{"compound": "hexagonal Mn3Ga", "system": "iron incorporated on the gallium sublattice (Fe_Ga), 1 in 6", "method": "HSE03", "remark": "not the ground state", "mean density of states in a window of roughly ±0.4 eV centred on EF [states/eV per atom]": 0.426, "spin polarization near the Fermi level [%]": -35.43, "net spin magnetic moment per cell [μB]": 74.6, "largest local spin magnetic moment μ_spin [μB]": 4.107}
{"compound": "orthorhombic ordered TaW1.5Mo1.5", "space_group": "#25", "method": "DFT-PBEsol", "mean density of states in a window of roughly ±0.4 eV centred on EF [states/eV per atom]": 0.467}
{"compound": "tetragonal CaTiNbIr2 intermetallic", "space_group": "#119", "system": "scandium incorporated on the calcium sublattice (Sc_Ca), 1 in 5", "method": "DFT-PBEsol", "mean density of states in a window of roughly ±0.4 eV centred on EF [states/eV per atom]": 0.659}
{"compound": "tetragonal Mn3Co4Pt intermetallic", "space_group": "#99", "system": "neutral platinum vacancy (V_Pt), 32-atom cell", "method": "DFT-PBEsol", "remark": "doubtful", "mean density of states in a window of roughly ±0.4 eV centred on EF [states/eV per atom]": 1.371, "spin polarization near the Fermi level [%]": -13.83, "net spin magnetic moment per cell [μB]": 11.13, "largest local spin magnetic moment μ_spin [μB]": 2.030}